{"formula": "orthorhombic La3Rh2Cu2Si4 (lanthanum rhodium copper silicide)", "sg": "Immm, no. 71", "xc": "r²SCAN", "mean interband ε2 from 800 to 2500 nm": 28}
{"formula": "Ba3Fe2IrO9", "sg": "P63mc", "xc": "r2SCAN+U", "energy of formation [eV per atom]": -2.20}
{"formula": "rhombohedral SrB2Se4", "sg": "R-3, no. 148", "xc": "r2SCAN+rVV10", "mean electron mass [electron masses]": 1.40}
{"formula": "cubic FeRuIrSi (iron ruthenium iridium silicide)", "sg": "F-43m, no. 216", "xc": "r²SCAN", "colour CIELAB (L*)": 78, "colour CIELAB (a*)": -2, "colour CIELAB (b*)": 0.00, "colour CIELAB (C*)": 2}
{"formula": "orthorhombic intermetallic ScHf5Rh6", "sg": "Cmmm, no. 65", "xc": "r²SCAN", "width of hyperbolic range [eV]": 0.00, "mean interband ε2 from 800 to 2500 nm": 14}
{"formula": "tetragonal TiVSb (titanium vanadium antimonide)", "sg": "I4/mmm, no. 139", "xc": "r²SCAN", "mean Bader basin volume (Ti) [Å³]": 12.2, "mean Bader basin volume (V) [Å³]": 13.2, "mean Bader basin volume (Sb) [Å³]": 28.3}
{"formula": "orthorhombic LiTl2MnCl5 (lithium thallium manganese chloride)", "sg": "Cmc2_1, no. 36", "xc": "r2SCAN+U+rVV10", "electron density of states mass [m_e]": 1.6, "effective density of conduction states at 300 K [per cm³]": 5.1e+19, "distance to the next conduction band of its spin [eV]": 0.34, "hole mass [m_e]": 1.5, "hole density of states mass [m_e]": 1.7, "effective density of valence states at 300 K [per cm³]": 5.7e+19}
{"formula": "YMg2Ag4Zn", "sg": "R-3m", "xc": "r²SCAN", "field gradient Vzz (Zn) [×10²¹ V/m²]": 0.33, "field gradient's asymmetry (Zn)": 0.00, "quadrupole coupling size (Zn) [MHz]": 0.988, "highest NQR line (Zn) [MHz]": 0.296}
{"formula": "Cs3ScAs2", "sg": "Ibam", "xc": "r²SCAN", "r2SCAN gap without the coupling [eV]": 1.01}
{"formula": "monoclinic Li4OsTcO6 (lithium osmium technetium oxide)", "sg": "C2, no. 5", "xc": "r²SCAN", "hole mass (along b) [m_e]": 19, "hole mass (at 14° from the normal to the ab plane) [m_e]": 27}
{"formula": "CoP", "sg": "Cmc21", "xc": "r²SCAN", "energy of formation [eV per atom]": -0.46, "measured": "CoP (Pnma): formation enthalpy -146 kJ/mol (298 K)"}
{"formula": "GdBiOSe2", "sg": "P4/nmm", "xc": "r2SCAN+rVV10", "electron mass (in the ab plane) [m_e]": 0.13, "electron mass (along c) [m_e]": 3.6}
{"formula": "triclinic NiFe2V3P6O24", "sg": "P1, no. 1", "xc": "r2SCAN+U", "electron density of states mass [m_e]": 19, "effective density of conduction states at 300 K [per cm³]": 2e+21, "distance to the next conduction band of its spin [eV]": 0.00, "distance to the conduction bottom of the other spin [eV]": 0.00, "hole density of states mass [m_e]": 15, "effective density of valence states at 300 K [per cm³]": 1.5e+21}
{"formula": "monoclinic C8H10Br2", "sg": "C2/c, no. 15", "xc": "HSE", "computed least direct gap [eV]": 5.17, "computed band gap with spin-orbit coupling [eV]": 5.13}
{"formula": "tetragonal intermetallic Ni15IrZn4", "sg": "P4/mmm, no. 123", "xc": "r²SCAN", "plasma frequency [eV]": 3.92, "rms Fermi velocity [×10⁵ m/s]": 3.08, "resistivity times mean free path [×10⁻¹⁶ Ω m²]": 12.2, "lowest plasma frequency [eV]": 3.21, "highest plasma frequency [eV]": 4.23, "resistivity times mean free path along best axis [×10⁻¹⁶ Ω m²]": 9.98}
{"formula": "tetragonal intermetallic Ru2MnAl", "sg": "P4/mmm, no. 123", "xc": "r²SCAN", "volume [Å³ per atom]": 13.2}
{"formula": "monoclinic Tl4OIBr", "sg": "P2_1/m, no. 11", "xc": "r2SCAN+rVV10", "energy of formation [eV per atom]": -0.77}
{"formula": "orthorhombic intermetallic TiCu5Au6", "sg": "Immm, no. 71", "xc": "r²SCAN", "states at Fermi level with spin-orbit coupling [per eV per atom]": 0.38}
{"formula": "tetragonal Sr2Rh4ZnAs3 (strontium rhodium zinc arsenide)", "sg": "P-4m2, no. 115", "xc": "r²SCAN", "energy of formation [eV per atom]": -0.81}
{"formula": "rhombohedral YRaKB6O12", "sg": "R3, no. 146", "xc": "r²SCAN", "energy above hull [meV/atom]": 9, "cohesive energy [eV/atom]": 6.56, "density [g/cm³]": 3.78, "formation energy with spin-orbit coupling [eV/atom]": -2.861}
{"formula": "rhombohedral Li8PuO6 (lithium plutonium oxide)", "sg": "R-3, no. 148", "xc": "HSE", "computed least direct gap [eV]": 3.74}
{"formula": "rhombohedral LaAg3Se3 (lanthanum silver selenide)", "sg": "R-3, no. 148", "xc": "r2SCAN+rVV10", "gap slope with pressure [meV/GPa]": 10.9, "computed gap slope with log volume [eV]": -0.52, "computed least direct gap slope with log volume [eV]": -0.52, "hydrostatic bulk modulus [GPa]": 48.2}
{"formula": "orthorhombic intermetallic CaYPt", "sg": "Pnma, no. 62", "xc": "r²SCAN", "shear modulus [GPa]": 17.4, "Young's modulus [GPa]": 47.7, "Poisson ratio": 0.37, "density [g/cm³]": 6.88, "hydrostatic bulk modulus [GPa]": 59.6, "universal anisotropy index": 0.18}
{"formula": "trigonal CrAg2S2F", "sg": "P-3m1, no. 164", "xc": "r²SCAN", "hole mass (in the ab plane) [m_e]": 2.7, "hole mass (along c) [m_e]": 32}
{"formula": "hexagonal intermetallic Y3Mg3Pd2Cu", "sg": "P-62m, no. 189", "xc": "r²SCAN", "electrons per atom (filled shells, Y 4d)": 2.2, "band centre from the Fermi level (filled shells, Y 4d) [eV]": -1.92, "electrons per atom (filled shells, Pd 4d)": 9.4, "band centre from the Fermi level (filled shells, Pd 4d) [eV]": -3.46, "electrons per atom (filled shells, Cu 3d)": 9.8, "band centre from the Fermi level (filled shells, Cu 3d) [eV]": -3.21}
{"formula": "Tl3Cr2USe6", "sg": "C2/m", "xc": "r2SCAN+rVV10", "states at Fermi level with spin-orbit coupling [per eV per atom]": 0.36}
{"formula": "LiSrLa3MnO8", "sg": "Amm2", "xc": "r2SCAN+U shifted to the HSE06 gap", "refractive index at long wavelengths": 2.12, "electronic permittivity": 4.48, "refractive index at 589 nm": 2.17, "birefringence at long wavelengths": 0.068, "birefringence at 589 nm": 0.078, "Abbe number": 26}
{"formula": "orthorhombic MnRhGe (manganese rhodium germanide)", "sg": "Ima2, no. 46", "xc": "r²SCAN", "colour CIELAB (L*)": 75, "colour CIELAB (a*)": 3, "colour CIELAB (b*)": -3, "colour CIELAB (C*)": 5}
{"formula": "tetragonal intermetallic CaPd8Al4", "sg": "I4/mmm, no. 139", "xc": "r²SCAN", "states at the Fermi level [per eV per atom]": 0.30}
{"formula": "tetragonal intermetallic MoRhPdPt", "sg": "P4mm, no. 99", "xc": "r²SCAN", "permittivity at 633 nm (ε1)": -13, "permittivity at 633 nm (ε2)": 37}
{"formula": "rhombohedral Tl3Se2O8", "sg": "R-3m, no. 166", "xc": "r2SCAN+rVV10", "mean Bader basin volume (Tl) [Å³]": 23.8, "mean Bader basin volume (Se) [Å³]": 8.2, "mean Bader basin volume (O) [Å³]": 14.7}
{"formula": "Tl4Ce3YS8", "sg": "R-3m", "xc": "r2SCAN+rVV10", "distance to the next valence band of its spin [eV]": 0.00, "distance to the valence top of the other spin [eV]": 1.04}